1. amorphous HfO<sub>2</sub> film surface with an areal OH density of 6.7/nm², reaction HfCl4 → HfCl3* + Cl* at a full inhibitor layer of isopropanol (bound by iPrOH + OH* → C3H7O* + H2O; 5.0 per nm²), 1.19 nm² periodic slab model: ωB97M-V//r2SCAN+rVV10 (remark: not checked against measurements; includes a rearrangement of the surface; one patch of a glass that a learned potential made; other bonds change too) reaction energy (from the separated reactants to the adsorbed products) -0.83 eV
2. bare Ru(0001), reaction Ir(acac)3 → Ir(acac)2* + acac* (Ir(acac)3 = tris(acetylacetonato)iridium), 1.57 nm² cell: rev-vdW-DF2//r2SCAN+rVV10 (remark: not checked against measurements) reaction energy (from the separated reactants to the adsorbed products, with the surface annealed) -3.42 eV
3. pristine (100) surface of TiN, reaction Ru(EtCp)(NC4H4) → C11H12NRu* + H* (by C-H scission, on the surface's metal atoms; Ru(EtCp)(NC4H4) = (ethylcyclopentadienyl)(pyrrolyl)ruthenium), 1.16 nm² periodic slab model: RPBE//r2SCAN+rVV10 (remark: not checked against measurements) reaction energy (from the separated reactants to the adsorbed products) 1.06 eV
4. amorphous SiO<sub>2</sub> film surface with an areal OH density of 4.1/nm², reaction O-H* + MoCl5 → O-MoCl4* + HCl at a full inhibitor layer of benzoic acid (bound by PhCOOH + OH* → C7H5O2* + H2O; 3.4 per nm²), 1.45 nm² periodic slab model: rev-vdW-DF2//r2SCAN+rVV10 (remark: not checked against measurements; one patch of a glass that a learned potential made; the slab has a lower form) reaction energy (from the separated reactants to the adsorbed products) 0.62 eV, reaction energy (from the separated reactants to the separated products) 0.98 eV
5. bare tungsten(110), reaction ZrCp(NMe2)3 → C11H22N3Zr* + H* (by C-H scission; ZrCp(NMe2)3 = (cyclopentadienyl)tris(dimethylamido)zirconium) at a full inhibitor layer of (dimethylamino)trimethylsilane (bound by SiMe3(NMe2) → SiC5H14N* + ½ H2; 2.0 per nm²), less one molecule per cell,, 1.48 nm² periodic slab model: r2SCAN+rVV10 (remark: not checked against measurements) reaction energy (from the separated reactants to the adsorbed products) -2.63 eV
6. bare copper(111), reaction Co(CO)3(NO) → Co(CO)2(NO)* + CO* at a full inhibitor layer of butanethiol (bound by BuSH → C4H9S* + ½ H2; 6.1 per nm²), less one molecule per cell,, 1.48 nm² periodic slab model: r2SCAN+rVV10 (remark: not checked against measurements; the inhibitors move aside, over an unknown barrier) reaction energy (from the separated reactants to the adsorbed products) 0.36 eV